When monoclinic ZrSnS2Se2 [No. 6] is calculated with r2SCAN+rVV10, the mean distance from the Zr site to its 6 nearest neighbours is 2.647 Å.